## MoFe2Ni (P4/mmm), at p = 2.5 GPa
LDA (VWN) results
mean density of states in a window of roughly ±0.2 eV centred on E_F: 0.856 states/eV per atom
mean magnitude of the group velocity on the Fermi surface: 2.736 10⁵ m/s
spin polarisation near the Fermi level: -33.55 %
largest atomic spin magnetic moment: 1.071 Bohr magnetons

## Mg4RhAg (P4/mmm)
PBEsol results
mean density of states in a window of roughly ±0.2 eV centred on E_F: 0.281 states/eV per atom

## RuNiSi2 (P4mm)
HSEsol results
mean density of states in a window of roughly ±0.2 eV centred on E_F: 0.210 states/eV per atom
mean magnitude of the group velocity on the Fermi surface: 4.028 10⁵ m/s

## WZrGe2 (P-6m2)
optB88-vdW results
remark: doubtful
mean density of states in a window of roughly ±0.2 eV centred on E_F: 0.585 states/eV per atom

## Hf2Ta2CN3 (P3m1)
SG4 results
mean density of states in a window of roughly ±0.2 eV centred on E_F: 0.362 states/eV per atom

## LaPtSi (I41md), -1.5% biaxial strain in the (001) plane, other dimensions held
LDA results
mean density of states in a window of roughly ±0.2 eV centred on E_F: 0.639 states/eV per atom
strain energy: 8.098 meV atom⁻¹
mean in-plane normal stress in the tension-positive convention: -4.130 GPa

## ZrCu2Ga (Fm-3m), ε = -2.25% along [111], all other strain components zero
r2SCAN+rVV10+SOC results
mean density of states in a window of roughly ±0.2 eV centred on E_F: 0.274 states/eV per atom
mean magnitude of the group velocity on the Fermi surface: 7.981 10⁵ m/s
strain energy: 5.777 meV atom⁻¹
stress along the uniaxial loading direction (positive for tension): -5.985 GPa

## YCuIn5 (P4/mmm)
optB88-vdW results
mean density of states in a window of roughly ±0.2 eV centred on E_F: 0.456 states/eV per atom